First-principles data

1. Mg3CdTeSe3 [Cm]: r2SCAN+rVV10 net magnetic moment μ 0.0 μB per atom
2. hexagonal Mg-Rh-Cu compound Mg₂RhCu₃ [P6₃/mmc]: r²SCAN net magnetic moment μ 0.0 μB per atom
3. tetragonal V₃Si (vanadium silicide) [P4₂/n]: r²SCAN mass density 5.62 g/cm3, decomposition energy ΔEd (compound minus competing phases) 126 meV atom⁻¹, E_coh per atom 5.05 eV per atom, DOS(EF) 0.66 per eV per atom [experimental value: V3Si (cubic, Pm-3n): density = 5.74 g/cm³]
4. AsO2 [P21]: r2SCAN+rVV10 bulk modulus B0 29 GPa
5. triclinic RhZn₆GaSb₈ (rhodium zinc gallium antimonide) [P1]: HSE theoretical band gap Eg 0.0 eV
6. Cs2ZnSnS4 [C2]: r2SCAN+rVV10 mass density 3.80 g/cm3, decomposition energy ΔEd (compound minus competing phases) 24 meV atom⁻¹, E_coh per atom 3.47 eV per atom
7. orthorhombic Ta-Ni compound TaNi [Pmma]: r²SCAN mean energy for a set of vacant lattice sites 1.64 eV
8. rhombohedral BaCa₄Te₅ (barium calcium telluride) [R3̄m]: r2SCAN+rVV10 formation energy -1.9 eV per atom